Simulation summary

[HSE06] SrHSeBr (C2/m): calculated band gap = 4.2 eV
[r2SCAN+U] monoclinic Rb₂Ti₂O₅ (C2/m): calculated band gap = 4.1 eV
[DD-r2SCANH with spin-orbit coupling] monoclinic Ba₃In₂P₄ (C2/c): calculated band gap = 2.0 eV
[HSE06] tetragonal Cs₂YCuSb₂ (P-4m2): calculated band gap = 1.6 eV